{"formula": "zinc indium tin nitride (ZnIn2SnN4)", "sg": "I-4", "case": "+6.75% shear, axes [100] and [001]", "xc": "PET-OMat-S+D3(BJ) (machine-learned potential)", "lowest q = 0 optical phonon frequency ν_opt (minus sign if imaginary) [cm⁻¹]": 120.7}